O2 Sr1 Tl2 (R-3m), on the lattice of CaTl2O2 by HSEsol -> computed Eg (direct) 2.352 eV
In1 O8 Sc1 W2 (P-3m1), at 2 GPa by r2SCAN meta-GGA -> unit cell dimension a 5.792 Å, cell length c 7.070 Å, ρ 5.300 g/cm^3, average nearest-neighbor distance 1.880 Å, shortest O nearest-neighbour distance 1.739 Å, longest O–X distance (X = first-shell neighbor) 1.786 Å
Fe1 Ti5 (P4/mmm) by DFT (PBEsol) -> formation energy per atom -0.12 eV/atom
Al2 In2 S2 Se1 Te1 (Pm) by HSE06 hybrid DFT -> computed energy gap 1.76 eV
Hf1 O3 Pb1 (C2/m) by HSE06+BSE -> lowest direct exciton binding energy 0.429 eV, optical gap (lowest bright exciton) 3.403 eV, RI at 589 nm (incl. excitons) 2.477
Fe5Ga (Cmmm) by MACE-MPA-0 (machine-learned potential) -> frequency of the lowest Γ-point optical mode (negative values denote imaginary frequencies) 108.6 cm-1
Ag2 Cd1 S4 Ti1 (I-4) by r2SCAN meta-GGA -> formation energy per atom -0.81 eV/atom
Ag1 Li1 Sb2 Sr2 (P-6m2) by HSE06 hybrid DFT -> computed energy gap 0.89 eV
Ge4 S1 Se6 Te1 (P3m1) by DFT-LDA -> DOS within ~0.4 eV of EF 0.388 states/eV per atom, maximum zone-centre phonon frequency ω_max of the modelled cell 308.3 cm-1
Pt1 Ru1 (P4/mmm) by r2SCAN meta-GGA -> unit cell dimension a 2.712 Å, cell length c 3.903 Å, ρ 17.14 g/cm^3, average nearest-neighbor distance 2.712 Å, shortest Pt nearest-neighbour distance 2.712 Å, longest Pt–X distance (X = first-shell neighbor) 2.736 Å
Ca1 F6 Na1 Sc1 (P3) by DFT (PBEsol) -> cell volume per atom 11.1 A^3/atom
Al5 Bi3 Ga2 P4 (R3m) by PET-OMat-S (machine-learned potential) -> frequency of the lowest Γ-point optical mode (negative values denote imaginary frequencies) 25.08 cm-1
Cd3 Hg2 S4 Te1 (Imm2), at 1 GPa by HSE06 hybrid DFT -> computed energy gap 0.75 eV
Li2 O3 Sn1 (Cmmm), -1.2% uniaxial strain along [100] by HSE06 hybrid DFT -> cell volume per atom 10.2 A^3/atom
Rb2CdI3Cl (Immm) by r2SCAN+D3(BJ) -> harmonic mean of the directional hole effective masses 1.371 m₀
Sn2 Y1 Zn1 (P4/nmm), -0.5% biaxial strain in the (001) plane by r2SCAN+SOC -> cell volume per atom 23.1 A^3/atom